DFT results

Formula & Symmetry & Theory & Result \\
\hline
tetragonal MnRhTaTi & P4mm & r2SCAN & mean Ti Bader volume 9.6 Å³; mean Ta Bader volume 14.4 Å³; mean Mn Bader volume 14.6 Å³; mean Rh Bader volume 19.0 Å³ \\
trigonal BaCaP2Pd2 & P-3m1 & r2SCAN & mean Ba Bader volume 25.9 Å³; mean Ca Bader volume 13.5 Å³; mean Pd Bader volume 22.6 Å³; mean P Bader volume 23.9 Å³ \\
rhombohedral AlAsBa2Pd6 & R-3m & r2SCAN & mean Ba Bader volume 26.8 Å³; mean Pd Bader volume 23.2 Å³; mean Al Bader volume 7.8 Å³; mean As Bader volume 18.6 Å³ \\
monoclinic Cl8Fe2Ga & Cm & r²SCAN+U+rVV10 & mean Fe Bader volume 12.2 Å³; mean Ga Bader volume 9.2 Å³; mean Cl Bader volume 30.5 Å³ \\